Computed values

hexagonal sodium bismuthide (0001) [P6₃/mmc, hexagonal], slab thickness = 19.3 Å; DFT (PBE); E_vac − E_CBM: 2.78 eV
Cd₃SeTe₂ [P3m1, trigonal], neutral V_Se, 24 atoms per supercell; DFT (PBE); average nearest-neighbor outward relaxation at the defect site: -0.037 angstrom; maximum displacement of a host atom from its unrelaxed position: 0.801 angstrom
CaTiSiO5 [C2/c], neutral Ca vacancy, 32-atom cell, from the pure elements; MACE-MPA-0+D3(BJ) (machine-learned potential); formation energy: 9.20 eV
GaInSeTe [Cm, monoclinic]; PBE+D3(BJ); average volume per atom: 29.5 Å³ per atom
S₄SnTa [P2/m, monoclinic], 2D form, 1 ML; DFT-LDA (remark: doubtful: it includes the strain energy of another functional's geometry); formation energy: -0.75 eV atom⁻¹
Cd₂Te₃Zn (112̄0) [P3m1, trigonal], slab thickness = 4.6 Å; DFT (PBE); calculated VBM–CBM gap: 2.03 eV
H₂Li₂Pt [I4/mmm, tetragonal]; DFT (PBE); calculated VBM–CBM gap: 0.00 eV
HfS₆Sn₂ [R3̄, rhombohedral], 2D form, 1 ML; PBE+D3(BJ); formation energy: -0.77 eV atom⁻¹
MgO₂Zn (110) [P4/mmm, tetragonal], slab thickness = 6.4 Å; SevenNet-l3i5 (machine-learned potential); E_surf: 0.69 J/m2
Hg2SeTe [P3m1], (11-20) surface, 6.9 Å film; DFT (PBE); E_surf: 0.09 J/m2
N₄TiZr₃ [Pm3̄m, cubic]; DFT (PBE); DOS within ~0.4 eV of E_F: 0.391 states/eV per atom
STeW [R3m, rhombohedral]; HSE06@PBE; calculated VBM–CBM gap: 0.87 eV
AlAs₃Ga₆In₅Sb₉ [Cm, monoclinic]; PBE0 (remark: doubtful: it includes the strain energy of another functional's geometry); enthalpy of mixing ΔH_mix from the R3m end members Ga₂Al₂AsSb₃ and Ga₂In₂AsSb₃: -6.273 meV/atom
AgCsI₆RbSb [P4mm, tetragonal]; PET-MAD-S 1.6 (machine-learned potential); average volume per atom: 43.8 Å³ per atom
beta-quartz beryllium fluoride; HSE06@PBE; calculated largest E_g near the Fermi energy: 10.34 eV; calculated highest occupied to lowest unoccupied eigenvalue gap: 10.34 eV
C₃GeSi₄ [P4̄m2, tetragonal], neutral V_Si (next to 4 C), 32 atoms per supercell; DFT (PBE); DOS within ~0.4 eV of E_F: 0.172 states/eV per atom